DFT results

MoSi<sub>2</sub>C<sub>3</sub> [P3m1] by PBEsol => electronic density of states near the Fermi level (within about 0.4 eV) 0.306 states/eV per atom
ordered Cd<sub>0.75</sub>Mg<sub>0.25</sub>Se [R-3m] by TPSS => electronic density of states near the Fermi level (within about 0.4 eV) 0.183 states/eV per atom
ordered Zr<sub>0.25</sub>Ti<sub>0.75</sub>Si [Pmmm] by PBEsol => electronic density of states near the Fermi level (within about 0.4 eV) 0.583 states/eV per atom
TiHfCN [R3m], neutral Hf<sub>Ti</sub> center, 28-atom supercell by PBEsol => electronic density of states near the Fermi level (within about 0.4 eV) 0.278 states/eV per atom
HfTiSiGe [Pmmm] by LDA (VWN) => electronic density of states near the Fermi level (within about 0.4 eV) 0.577 states/eV per atom
Y<sub>2</sub>Ni<sub>8</sub>GaAl [Cmmm] by PBE => electronic density of states near the Fermi level (within about 0.4 eV) 0.654 states/eV per atom
TiTaC<sub>2</sub> [R-3m], Zr<sub>Ti</sub> center, on 1 of 7 sublattice sites by PBE => electronic density of states near the Fermi level (within about 0.4 eV) 0.290 states/eV per atom
B2 CoAl, Mo<sub>Al</sub> center, on 1 of 16 sublattice sites by PBEsol => electronic density of states near the Fermi level (within about 0.4 eV) 0.644 states/eV per atom, spin polarisation of the electronic states near the Fermi level 13.33 %, highest spin magnetic moment among all atomic sites 0.193 μ_B